Simulation summary

When CsCrVCl6 [No. 149] is calculated with r2SCAN+U+rVV10, the mean Bader basin volume (Cs) is 38.3 Å³, the mean Bader basin volume (Cr) is 9.2 Å³, the mean Bader basin volume (V) is 11.2 Å³ and the mean Bader basin volume (Cl) is 29.6 Å³. We ran r²SCAN on Ag6CrF12 [No. 148] and found that its mean Bader basin volume (Ag) is 17.5 Å³, its mean Bader basin volume (Cr) is 7.1 Å³ and its mean Bader basin volume (F) is 13.3 Å³. We ran r²SCAN on Zr2TiRh4As4 [No. 6] and found that its mean Bader basin volume (Zr) is 13.5 Å³, its mean Bader basin volume (Ti) is 10.6 Å³, its mean Bader basin volume (Rh) is 18.1 Å³ and its mean Bader basin volume (As) is 19.2 Å³. We ran r2SCAN+U on Sr2Pb2GdCu3O8 [P4/mmm] and found that its mean Bader basin volume (Sr) is 16.4 Å³, its mean Bader basin volume (Pb) is 22.3 Å³, its mean Bader basin volume (Gd) is 13.5 Å³, its mean Bader basin volume (Cu) is 11.5 Å³ and its mean Bader basin volume (O) is 13.2 Å³. We ran r2SCAN+rVV10 on C3H12N12O2 [P-1] and found that its mean Bader basin volume (C) is 6.5 Å³, its mean Bader basin volume (H) is 3.8 Å³, its mean Bader basin volume (O) is 15.4 Å³ and its mean Bader basin volume (N) is 12.5 Å³. When Ba2Pt6SnAs [No. 12] is calculated with r²SCAN, the mean Bader basin volume (Ba) is 26.0 Å³, the mean Bader basin volume (Pt) is 23.5 Å³, the mean Bader basin volume (Sn) is 19.7 Å³ and the mean Bader basin volume (As) is 17.1 Å³. We ran r²SCAN on V7Au [No. 200] and found that its mean Bader basin volume (V) is 12.6 Å³ and its mean Bader basin volume (Au) is 22.2 Å³. We ran r²SCAN on Nb4FeCo [No. 97] and found that its mean Bader basin volume (Nb) is 16.3 Å³, its mean Bader basin volume (Fe) is 14.5 Å³ and its mean Bader basin volume (Co) is 14.8 Å³. When K3CmAs2S8 [C2/c] is calculated with r2SCAN+rVV10, the mean Bader basin volume (K) is 21.6 Å³, the mean Bader basin volume (Cm) is 19.3 Å³, the mean Bader basin volume (As) is 13.9 Å³ and the mean Bader basin volume (S) is 32.4 Å³. When thallium manganese chloride [No. 62] is calculated with r2SCAN+U, the mean Bader basin volume (Tl) is 30.6 Å³, the mean Bader basin volume (Mn) is 11.2 Å³ and the mean Bader basin volume (Cl) is 28.2 Å³. When C32H26CrN6S8 [P-1] is calculated with r2SCAN+rVV10, the mean Bader basin volume (N) is 16.1 Å³, the mean Bader basin volume (H) is 6.5 Å³, the mean Bader basin volume (Cr) is 7.7 Å³, the mean Bader basin volume (C) is 10.7 Å³ and the mean Bader basin volume (S) is 28.7 Å³. When InGa4Te7 [No. 31] is calculated with r2SCAN+rVV10, the mean Bader basin volume (In) is 33.4 Å³, the mean Bader basin volume (Ga) is 17.7 Å³ and the mean Bader basin volume (Te) is 41.8 Å³. When Fr2AgSbCl6 [Fm-3m] is calculated with r2SCAN+rVV10, the mean Bader basin volume (Fr) is 41.6 Å³, the mean Bader basin volume (Ag) is 18.3 Å³, the mean Bader basin volume (Sb) is 18.2 Å³ and the mean Bader basin volume (Cl) is 30.6 Å³. We ran r²SCAN on Y4SiS3 [No. 221] and found that its mean Bader basin volume (Y) is 15.5 Å³, its mean Bader basin volume (Si) is 32.5 Å³ and its mean Bader basin volume (S) is 27.6 Å³. We ran r2SCAN+rVV10 on Ba2OTe [No. 129] and found that its mean Bader basin volume (Ba) is 27.5 Å³, its mean Bader basin volume (O) is 16.3 Å³ and its mean Bader basin volume (Te) is 55.5 Å³. We ran r2SCAN+rVV10 on KTl3Ce2Se6 [No. 12] and found that its mean Bader basin volume (K) is 20.6 Å³, its mean Bader basin volume (Tl) is 31.7 Å³, its mean Bader basin volume (Ce) is 20.1 Å³ and its mean Bader basin volume (Se) is 35.2 Å³.